rev-vdW-DF2 predicts that the band of the Mo-O stretch of O bonded to Mo (one mode per cell) at the reacting site after the step O-MoOCl3* + NH3 → O-MoOCl2(NH2)* + HCl (earlier: MoOCl4 binds at O-H and loses Cl as HCl) on Q³ α-cristobalite SiO2(101) surface (4.9 SiOH nm⁻²) (1.6 nm² supercell) (remark: such values missed their lab check in r2SCAN+rVV10; the product may have lower forms) has a harmonic frequency ω of 1029 cm⁻¹.
rev-vdW-DF2 predicts that the band of the antisymmetric Ru-C stretch of CH bonded to two C and Ru (the lower in wavenumber of 2 such; one mode per cell) at the reacting site after the step Ru(EtCp)2 → C14H17Ru* + H* (Ru(EtCp)2 dissociates at a C-H bond of an ethyl's CH3) on bare Ir(111) (1.0 nm² cell) (remark: such values missed their lab check in r2SCAN+rVV10; the product may have lower forms) has a harmonic frequency ω of 380 cm⁻¹.
r²SCAN+rVV10 predicts that the band of the Ge-H stretch of GeH bonded to B and two Ge (one mode per cell) at the reacting site after the step BH3(g) → BH2* + H* (at the two atoms of one dimer (bare Ge and bare Ge)) on clean Ge(001)-(2×1) surface (2.6 nm² supercell) (remark: other bonds also changed, which the equation doesn't show; the product may have lower forms) has a harmonic frequency ω of 1993 cm⁻¹, an anharmonic vibrational frequency in the Morse approximation of 1907 cm⁻¹ and a ν̃_harm with H replaced by ²H of 1419 cm⁻¹.
HSE06 at r²SCAN's lattice gives Si on Ga's site next to Ti on Ga's site in β-Ga2O3 (space group C2/m) (charge +1, at a 4-fold site of Ga and a 6-fold site of Ga, Cs symmetry, local vibrational mode: the 2nd highest of 4, mainly a stretch of O-Si) (remark: its lab check passed, but had no case like this) a harmonic frequency ω of 901 cm⁻¹.
HSE06 at r²SCAN's lattice gives an O-on-As substitution adjacent to an O-on-As substitution in gallium arsenide (GaAs) (charge +2, C2v symmetry, local vibrational mode: the highest of 6, shared by the defect's O and O) a harmonic mode frequency ω (64-site supercell, Brillouin zone sampled at one point) of 442 cm⁻¹.
rev-vdW-DF2 predicts that the band of the symmetric W-C stretch of C bonded to O and W (one mode per cell) at the reacting site after the step W(CO)6 → W(CO)5* + CO* on Ru(0001) (clean) (1.0 nm² supercell) (remark: such values missed their lab check in r2SCAN+rVV10; the product may have lower forms) has a harmonic frequency ω of 427 cm⁻¹.
rev-vdW-DF2 predicts that the band of the Si-N stretch of NH2 bonded to Si (mixed with the motion of the slab's own bonds; 5 modes per cell) at the reacting site before the step Mo(CO)6 → Mo(CO)5* + CO on β-Si3N4(0001) surface terminated with 6.0 NH2 and 6.0 NH per nm² (1.5 nm² supercell) (remark: such values missed their lab check in r2SCAN+rVV10) has an intensity-weighted ⟨ν̃_harm⟩ of 810 cm⁻¹.
r²SCAN+rVV10 predicts that the band of the Si-N stretch of NH bonded to Mo and Si (mixed with the Mo-N stretch of NH bonded to Mo and Si; the higher in wavenumber of 2 such; one mode per cell) at the reacting site after the step N-H* + MoO2Cl2 → N-MoO2Cl* + HCl on Si(100)-(2×1) surface made up of H–Si–Si–NH2 dimers with all NH2 groups on one side of the row (1.2 nm² supercell) (remark: the product may have lower forms) has a harmonic frequency ω of 848 cm⁻¹.
r2SCAN predicts that C on As's site next to a vacancy of As in zinc-blende AlAs (space group F-43m) (charge 0, Cs symmetry, local vibrational mode: the 2nd highest of 11 found about its light atoms) (remark: the defect has a further local mode, which wasn't calculated) has a harmonic frequency ω of 606 cm⁻¹, a harmonic mode frequency ω (64-site supercell, Brillouin zone sampled at one point) of 608 cm⁻¹ and a harmonic wavenumber ν̃ with the defect's carbon-12 atom replaced by carbon-13 of 586 cm⁻¹.
r2SCAN predicts that a Si-on-Ga substitution adjacent to a Be-on-Ga substitution in gallium nitride (GaN) (charge 0, Cs symmetry, local vibrational mode: the 4th highest of 9, in a phonon gap) (remark: its lab check passed, but had no case like this) has a harmonic frequency ω of 489 cm⁻¹ and a harmonic wavenumber for ²⁸Si → ³⁰Si isotopic substitution at the Si atom of the defect of 488 cm⁻¹.
HSE06 at r²SCAN's lattice predicts that interstitial H adjacent to a P-on-Si substitution in zircon (ZrSiO4) (charge 0, Cs symmetry, local vibrational mode: the highest of 5, mainly a stretch of P-H) (remark: rough, as the stretch pulls hard on its neighbours) has a harmonic frequency ω of 2629 cm⁻¹.
r²SCAN+rVV10 predicts that the band of the umbrella of CH3 bonded to Si (3 modes per cell) at the reacting site after the step SiMe3(NMe2) → SiMe3* + NMe2* on bare InP(110) (1.5 nm² cell) (remark: the product may have lower forms) has an intensity-weighted ⟨ν̃_harm⟩ of 1238 cm⁻¹ and a ν̃_harm with H replaced by ²H of 978 cm⁻¹.